Ti$_{3}$CN$_{2}$ (Immm), neutral $\mathrm{V_{N}}$
functional: r2SCAN with the RPA's correction
formation energy of a neutral N vacancy including the random phase approximation correction: 2.81 eV

Ba$_{3}$BN$_{3}$ (P4/mmm), neutral $\mathrm{V_{N}}$
functional: r2SCAN with the RPA's correction
formation energy of a neutral N vacancy including the random phase approximation correction: 1.74 eV

HfScLi$_{2}$N$_{3}$ (P2$_{1}$/m), neutral $\mathrm{V_{N}}$
functional: r2SCAN with the RPA's correction
formation energy of a neutral N vacancy including the random phase approximation correction: 4.42 eV

Ca2PaN3 (C2/c), neutral N vacancy
functional: r2SCAN with the RPA's correction
formation energy of a neutral N vacancy including the random phase approximation correction: 4.29 eV

Cr$_{2}$MgN$_{3}$ (P$\bar{3}$m1), neutral $\mathrm{V_{N}}$
functional: r2SCAN with the RPA's correction
formation energy of a neutral N vacancy including the random phase approximation correction: 0.93 eV

Nb4N5 (I4/m), neutral N vacancy
functional: r2SCAN with the RPA's correction
formation energy of a neutral N vacancy including the random phase approximation correction: 2.26 eV

Mn3TiN4 (Pm-3m), neutral N vacancy
functional: r2SCAN with the RPA's correction
formation energy of a neutral N vacancy including the random phase approximation correction: 0.59 eV

rock salt manganese mononitride (Fm$\bar{3}$m), neutral $\mathrm{V_{N}}$
functional: r2SCAN with the RPA's correction
formation energy of a neutral N vacancy including the random phase approximation correction: 0.27 eV

Al$_{2}$MgN$_{2}$ (R$\bar{3}$m), neutral $\mathrm{V_{N}}$
functional: r2SCAN with the RPA's correction
formation energy of a neutral N vacancy including the random phase approximation correction: 4.55 eV

Si$_{5}$O$_{2}$N$_{2}$ (P2$_{1}$), neutral $\mathrm{V_{N}}$
functional: r2SCAN with the RPA's correction
formation energy of a neutral N vacancy including the random phase approximation correction: 5.80 eV